First-principles data

Within DFT-r2SCAN, SrPd4P2 (P4_2/mnm) is found to have a London magnetic penetration depth of the defect-free crystal (r2SCAN plus any SOC correction) of 66 nm, an intrinsic coherence length ξ_0 of 885 nm, an electron–phonon coupling constant times mean square phonon energy (r2SCAN, including any spin–orbit correction) of 151 meV² and a logarithmic moment ω_log of the Eliashberg spectral function at the r2SCAN level, after any spin-orbit correction of 12.7 meV. Within DFT-r2SCAN, the (100) SrCaSi surface (Pnma) is found to have a surface energy per unit area of 0.69 J/m^2. Ni3TeO6 (R3) was studied in r2SCAN+U, where its K_0 equals 182 GPa. BaBi2Nb2O9 (I4/mmm) was studied in r2SCAN+rVV10, where its average volume per atom equals 13.5 Å^3/atom. Sr2Sc2O5 (Ima2) (temperature: 300, mass of: Sr, mass: 137.3) was studied in Boltzmann equation in r2SCAN, with Sr's mass set to 137.3, where its Tr(κ_ph)/3 at T = 300 K from the phonon Boltzmann equation at the r2SCAN level, with one atomic species assigned a different mass equals 3.12 W m⁻¹ K⁻¹, its largest eigenvalue of κ_lat (r2SCAN, phonon BTE, T = 300 K, one element's mass altered) equals 3.41 W m⁻¹ K⁻¹, its lowest directional κ_L at 300 K (r2SCAN, phonon BTE, mass of one element altered) equals 2.85 W m⁻¹ K⁻¹, its ratio of κ_ph along the most conductive direction to that along the least conductive at 300 K with one element assigned a different mass (Boltzmann transport, r²SCAN meta-GGA) equals 1.19, its κ_lat (avg., isotopically pure, 300 K, r2SCAN-BTE, mass of one element modified) equals 3.12 W m⁻¹ K⁻¹ and its mean relative phonon linewidth at 300 K (BTE, r2SCAN, one element's mass changed) equals 3.55 %. Within DFT-r2SCAN, Ni2Se (Cmcm) is found to have a K_0 of 35 GPa. Within DFT-r2SCAN, the (110) Sr4V4O11 surface (C2/m) (remark: perhaps lowered by a distortion) is found to have a surface energy per unit area of 1.12 J/m^2. Within DFT-HSE06, ordered SiSe0.75S0.25 (Pmn2_1) is found to have a calculated band gap of 0.53 eV. Cd2Zn2Te3S (C2) was studied in r2SCAN's bands fitted to HSE06's (with spin-orbit coupling), where its band gap used in the calculation (HSE06 with spin-orbit coupling) equals 1.62 eV. NbSiAs (P4/nmm) was studied in DFT-r2SCAN, where its 300 K resistivity of 8-nm-wide square nanowires from r2SCAN, corrected for spin-orbit interaction where applicable equals 82.6 micro-ohm cm, its electron transport relaxation time τ_tr at 300 K (Drude model, r2SCAN, incl. any SOC correction) equals 26.2 fs, its Ziman resistivity ρ_e-ph at T = 77 K (r²SCAN plus SOC correction, if any) equals 5.27 micro-ohm cm, its plasma energy ħω_p calculated with r2SCAN, including any SOC shift equals 2.13 eV, its r2SCAN phonon-limited temperature coefficient of resistivity α at 300 K with any correction for spin-orbit coupling equals 0.381 % per K and its ratio of the resistivity along the least conductive direction to that along the most conductive equals 1.39. Li2BeSiS4 (I-4) was studied in at 0 K, r2SCAN, where its largest component of the clamped Pockels tensor equals 0.95 pm/V, its highest ratio of constant-strain n³r to relative permittivity along the field equals 1.26 pm/V and its constant-strain EO figure of merit n³r in the most favorable direction equals 8.6 pm/V. Within DFT-r2SCAN, the (010) Ba2La2O5 surface (Pbam) is found to have a surface energy per unit area of 0.74 J/m^2. SrLaPb6 (P4/mmm) was studied in G0W0@r2SCAN, where its G0W0 electron lifetime at 2 eV equals 9.2 fs, its G0W0 electron inelastic mean free path at 2 eV equals 1.5 nm, its G0W0 electron inelastic mean free path at 5 eV equals 0.9 nm, its G0W0 hole lifetime at 2 eV equals 6.0 fs and its inelastic mean free path (IMFP) of 2 eV holes from G₀W₀ equals 3.8 nm. Within DFT-r2SCAN, Bi3AsTe6 (R3m) is found to have an average volume per atom of 34.6 Å^3/atom. Within a fit to the RPA's screening (on r2SCAN's bands), ZnIn2SnP4 (I-4) is found to have a range-separation parameter of the model dielectric function of 1.20 Å⁻¹. Experiment gives CoO (Fm-3m) a shear modulus of 70 GPa and a Young's modulus of 186 GPa (cubic, 293 K, polycrystal average from single-crystal data). rocksalt CoO was studied in DFT-r2SCAN, where its shear modulus G equals 69 GPa and its Young's modulus E equals 185 GPa.